Simulation summary

* ordered InTe$_{0.5}$Se$_{0.5}$ (No. 187): r2SCAN+rVV10 and r2SCAN mean electronic permittivity 8.44
* marcasite-type RuSb2 (Pnnm), holes: HSE06 + spin-orbit coupling Seebeck coefficient at 300 K (doping 1e+18 per cm³) 445 μV/K, Seebeck coefficient at 300 K (doping 1e+19 per cm³) 254 μV/K, Seebeck coefficient at 300 K (doping 1e+20 per cm³) 129 μV/K, Seebeck coefficient at 300 K (doping 1e+21 per cm³) 61 μV/K
* beta-alane, at 600 K: r2SCAN meta-GGA median free path (heat carriers) 37 nm, median speed (heat carriers) 4.8 km/s, median lifetime (heat carriers) 7.3 ps
* CsCl-type HfOs, conduction electrons: HSE06 + spin-orbit coupling Seebeck coefficient at 600 K (doping 1e+18 per cm³) 12 μV/K, Seebeck coefficient at 600 K (doping 1e+19 per cm³) 12 μV/K, Seebeck coefficient at 600 K (doping 1e+20 per cm³) 12 μV/K, Seebeck coefficient at 600 K (doping 1e+21 per cm³) 6 μV/K
* Ca$_2$BiH (No. 129): r2SCAN meta-GGA mean on site force constant (Ca) 66 N/m, mean on site force constant (Bi) 73 N/m, mean on site force constant (H) 39 N/m
* ScFe$_6$Ge$_4$ (No. 166): r2SCAN meta-GGA highest phonon frequency 334 cm-1, mean phonon frequency 191 cm-1, Debye temperature of the mean phonon frequency 367 K, widest phonon gap 13 cm-1, zero point energy 35.6 meV/atom, isochoric specific heat at 298 K 0.379 J/(g K)
* YSO (No. 62), hole transport: r2SCAN + spin-orbit coupling Seebeck coefficient at 600 K (doping 1e+18 per cm³) 803 μV/K, Seebeck coefficient at 600 K (doping 1e+19 per cm³) 604 μV/K, Seebeck coefficient at 600 K (doping 1e+20 per cm³) 406 μV/K, Seebeck coefficient at 600 K (doping 1e+21 per cm³) 205 μV/K
* Ba$_2$ZnTeO$_6$ (No. 225): r2SCAN meta-GGA mean on site force constant (Ba) 124 N/m, mean on site force constant (Zn) 96 N/m, mean on site force constant (Te) 695 N/m, mean on site force constant (O) 170 N/m